{"formula": "monoclinic GaLiBr3", "sg": "P2_1/m", "xc": "r2SCAN+rVV10", "magnetic moment [μB per atom]": 0.00}
{"formula": "rhombohedral Al3AuZr2", "sg": "R-3m", "xc": "r2SCAN", "magnetic moment [μB per atom]": 0.13}
{"formula": "monoclinic TaFr2OF5", "sg": "P2_1/m", "xc": "r2SCAN+rVV10", "magnetic moment [μB per atom]": 0.00}
{"formula": "trigonal ZrOS", "sg": "P3m1", "xc": "HSE06+D3", "magnetic moment [μB per atom]": 0.00}
{"formula": "BaO2·2H2O", "sg": "Cmm2", "xc": "r2SCAN+rVV10", "magnetic moment [μB per atom]": 0.00}
{"formula": "orthorhombic ZnAgPS4", "sg": "Pna2_1", "xc": "r2SCAN", "magnetic moment [μB per atom]": 0.00}
{"formula": "tetragonal Hg2Hf2Sc", "sg": "I4/mmm", "xc": "r2SCAN", "magnetic moment [μB per atom]": 0.06}
{"formula": "NaTaO3", "sg": "R3c", "xc": "r2SCAN", "magnetic moment [μB per atom]": 0.00}